{"formula": "BN", "case": "O_i migration, zinc-blende, neutral", "xc": "HSE06", "remark": "this method missed its lab check", "migration energy for three-dimensional diffusion [eV]": 2.50}